First-principles data

GGA-PBE predicts that a neutral vacant F site (next to 1 Mg and 2 Ni) in MgNiF4 [Cmmm] (relative to the pure elements, supercell of 24 atoms) has a formation energy of 4.29 eV.
GGA-PBE predicts that a neutral vacant Lu site in cubic LuCu5 (24-atom supercell, Cu-rich conditions) has a formation energy of 2.14 eV.
PBEsol+D3(BJ) predicts that a neutral Ge-on-Si antisite in Mg4SiGe [P4/mmm] (24-atom cell, from the pure elements) (remark: doubtful: it includes the strain energy of another functional's geometry) has a formation energy of -0.41 eV.
PET-OMAD-S (machine-learned potential) predicts that a neutral vacant Ti site (site 2 of 2) in ordered Hf0.25Ti0.75Si2 [C222] (relative to the pure elements, supercell of 36 atoms) has a formation energy of 4.03 eV.